Computed values

formula & space group & system & method & remark & result \\
\hline
GaAuMg$_{2}$Se$_{4}$ & I$\bar{4}$2m & (100) facet, 14.8 Å film & SG4 & - & computed bandgap 1.10 eV \\
Hf4ZrFe5 & P4/mmm & (101) surface, 9.1 Å film & r2SCAN & - & computed bandgap 0.00 eV \\
BiSb$_{3}$Se$_{4}$Te$_{2}$ & Cm & - & r²SCAN+D3(BJ) & - & m$_{h}$* (harmonic average over directions) 0.456 m_0 \\
SnZn$_{2}$SiP$_{4}$ & I$\bar{4}$ & Ge-on-P substitution, 1 in 16 & HSE06 & doubtful: it includes the strain energy of another functional's geometry & ΔE$_{sub}$ 1.79 eV \\
AlAu$_{2}$ & - & (001) film, about 11 Å thick, with Ag for the outermost Au & HSE06 & - & computed bandgap 0.00 eV \\
PdPtNi2Si4 & Pm & - & HSE06 & - & bulk modulus K 185 GPa \\
Cu$_{4}$CaP$_{2}$ & R$\bar{3}$m & Si-on-P substitution, 1 in 8 & HSE06 & doubtful: it includes the strain energy of another functional's geometry & ΔE$_{sub}$ 1.07 eV \\
Al$_{4}$PAs$_{3}$ & I$\bar{4}$2m & - & r2SCAN & - & computed widest gap in the density of states around E$_{F}$ 1.713 eV; computed highest occupied to lowest unoccupied eigenvalue gap 1.713 eV \\
HfAu & P4/nmm & (001) facet, 6.3 Å film & r2SCAN & - & mean distance to the closest neighbouring atom 2.796 Å; geometric slab thickness excluding atomic radii 4.299 Å; minimum atomic pair distance r$_{min}$ 2.796 Å \\
GaNi$_{2}$Ti & P4/mmm & (110) facet, 8.5 Å film & PBEsol & - & DOS within ~0.2 eV of E$_{F}$ 0.790 states/eV per atom \\
Cu$_{2}$MgSr & P6$_{3}$/mmc & neutral Sr-site vacancy, 32-atom cell & HSEsol & - & DOS within ~0.4 eV of E$_{F}$ 0.401 states/eV per atom \\
NaKO & Cmmm & - & evGW@r²SCAN & - & computed bandgap 2.73 eV \\
rock-salt ZrC & Fm-3m & Ga substituting for Zr, 1 in 16 & OFR2 & doubtful: it includes the strain energy of another functional's geometry & ΔE$_{sub}$ 5.83 eV \\
MnTl$_{2}$NaCl$_{6}$ & I4/m & - & r²SCAN+rVV10 & - & highest spin moment of any atom 3.717 μB \\
Ni$_{7}$Ge$_{2}$Si & I4/mmm & - & PET-OMat-S (machine-learned potential) & - & elastic stiffness c44 97.91 GPa; VRH Poisson's ratio 0.333; longitudinal acoustic velocity (polycrystalline average) 5.692 km s⁻¹; shear sound speed (polycrystalline) 2.847 km s⁻¹; elastic Debye temperature θ$_{D}$ 411.2 K \\
Ga$_{4}$N$_{2}$PAs & Cm & - & HSE06 & doubtful: it includes the strain energy of another functional's geometry & E$_{f}$ -0.16 eV per atom \\